{"compound": "YAuAgIn", "space_group": "F-43m", "system": "(110) surface, 4.9 Å film", "method": "r²SCAN+rVV10", "surface energy [J/m²]": 1.2}
{"compound": "tetragonal intermetallic Ag4CuZn5", "space_group": "P4/mmm", "system": "(110) slab, 8.4 Å slab", "method": "r²SCAN+SOC", "remark": "doubtful: it includes the strain energy of another functional's geometry", "surface energy [J/m²]": 1.1}
{"compound": "trigonal intermetallic Ni2CuIn2", "space_group": "P3m1", "system": "(11-20) slab, 6.3 Å slab", "method": "DFT-LDA", "density of states within about 0.2 eV of the Fermi level [states/eV per atom]": 0.629}
{"compound": "trigonal Sb1 Se2", "space_group": "P-3m1", "system": "isolated sheet, 5L", "method": "HISS", "density of states within about 0.2 eV of the Fermi level [states/eV per atom]": 0.463}
{"compound": "orthorhombic intermetallic Ba2MgBi2", "space_group": "Cmc21", "system": "(100) slab, 9.9 Å slab", "method": "DFT-LDA", "ionization energy [eV]": 3.7}
{"compound": "PtHg", "space_group": "P4/mmm", "system": "(110) surface, 4.2 Å film", "method": "WC", "remark": "doubtful", "density of states within about 0.2 eV of the Fermi level [states/eV per atom]": 0.512}
{"compound": "cubic B1 Co6 Sn2", "space_group": "Fm-3m", "method": "GGA-PBEsol", "remark": "without LO-TO splitting", "highest zone-center phonon [cm⁻¹]": 680}
{"compound": "YScAl2N4", "space_group": "R3m", "system": "Pb substituting for Y, 1 in 4", "method": "HSE", "remark": "doubtful: a hybrid seldom loses a moment, so this one has probably kept a false state from its start", "calculated widest gap near the Fermi level [eV]": 0.821, "calculated gap between filled and empty levels [eV]": 0.000, "net spin moment of the cell [μB]": 0.000, "largest spin moment on one atom [μB]": 0.000}